beta-Si₃N₄, native Si interstitial, charge -3, spin 1/2, about C3h symmetry
functional: HSE06
N↑ − N↓ summed over all N atoms: 0.29 electrons
N↑ − N↓ summed over all Si atoms: 0.71 electrons

Si₂N₂O (#36), O–vacancy defect pair (O_N–V_Si), charge -2, spin 1/2, about C1 symmetry
functional: PBEsol on HSE06 geometries
N↑ − N↓ summed over all N atoms: 0.93 electrons
N↑ − N↓ summed over all O atoms: 0.02 electrons
N↑ − N↓ summed over all Si atoms: 0.05 electrons